compound, symmetry, system, theory, remark, ω_max(Γ) [cm-1]
CaGa2O4 (calcium gallate), Fd-3m, -, r2SCAN meta-GGA, without LO-TO splitting, 712
Si2CGe, P63mc, -, DFT-LDA, without LO-TO splitting, 726
TiCrRu5Ir, Amm2, -, r2SCAN meta-GGA, without LO-TO splitting, 240
Mo5Al, Cmmm, -, r2SCAN meta-GGA, without LO-TO splitting, 363
ordered Mg0.75Cd0.25Te, P-43m, pressurized to 4 GPa, r2SCAN meta-GGA, without LO-TO splitting, 301
K2ThBr6, P-31m, -1% uniaxial strain along [11-20], r2SCAN+D3(BJ), without LO-TO splitting, 177
Zn3N2 (zinc nitride), C2/m, -, PET-MAD-S 1.6 (machine-learned potential), without LO-TO splitting, 595
CoPdNi2, R3m, +1.2% biaxial strain in the (0001) plane, r2SCAN meta-GGA, without LO-TO splitting, 294
Cu2ZnGa2Se5, Cm, -, r2SCAN meta-GGA, without LO-TO splitting, 267
ZrTiSnS6, P3m1, "+2% uniaxial strain along [11-20], other dimensions held", HSE06+D3(BJ), without LO-TO splitting, 386
BaMgSnSe4, P4/nbm, in the BaMgTiSe4 lattice, r2SCAN meta-GGA, without LO-TO splitting, 337
B20 PtAl, P213, under uniaxial strain of +2.4% in the [111] direction, HSE06 hybrid DFT, without LO-TO splitting, 345
TiWVC3, P3m1, +0.5% (10-10) biaxial strain, DFT (PBEsol), without LO-TO splitting, 681
GaPS2Se2, C2, -, DFT-LDA, without LO-TO splitting, 531
Cd4Zn2S3Se3, P3m1, -, Stillinger-Weber (force field), without LO-TO splitting, 423
ScTiInAl, I4/mmm, -, r2SCAN meta-GGA, without LO-TO splitting, 310
Ti4IrZn3, P4/mmm, -, HSE06 hybrid DFT, without LO-TO splitting, 307
NiPt5Fe2, I4/mmm, -, r2SCAN meta-GGA, without LO-TO splitting, 228
Sr2IrRhN2, Pmmm, -, PET-OMat-S (machine-learned potential), without LO-TO splitting, 837
MgHg2O3, P3m1, -, vdW-DF, without LO-TO splitting, 545
YSeF (yttrium fluoroselenide), P63mc, -, DFT (PBEsol), without LO-TO splitting, 297
HfTeSe, C2/m, -0.75% (100) biaxial strain, r2SCAN+D3(BJ), without LO-TO splitting, 210
Ca2Co3Zn, R-3m, -, DFT (PBEsol), without LO-TO splitting, 240
AgAu2, C2/m, -, SevenNet-l3i5 (machine-learned potential), without LO-TO splitting, 142
Sc4PtIr3, I4/mmm, -, DFT (PBEsol), without LO-TO splitting, 329
SrZrAg2Zn2, P-3m1, -, PET-OMAD-S (machine-learned potential), without LO-TO splitting, 189
HfMoGe, Pnma, +1.5% (100) biaxial strain, SevenNet-l3i5 (machine-learned potential), without LO-TO splitting, 264
AgZnVO4, I-4, +1.6% (100) biaxial strain, SevenNet-0 (machine-learned potential), without LO-TO splitting, 798
Sn2Ge3Si3, Cmm2, -, PET-MAD-S 1.6 (machine-learned potential), without LO-TO splitting, 430
ordered In0.75Ga0.25Bi, I-42m, -, r2SCAN meta-GGA, without LO-TO splitting, 174
ordered LaP0.75Sb0.25, Cmmm, in the Y4P3Sb lattice, DFT (PBEsol), without LO-TO splitting, 308
RhPtAl2, P4/mmm, -, MACE-MPA-0 (machine-learned potential), without LO-TO splitting, 285